Computed values

Q: What does r2SCANh give for CsCa8Ga9Ta2Si6TeO42 (P1)?
A: The theoretical band-gap energy is 4.5 eV.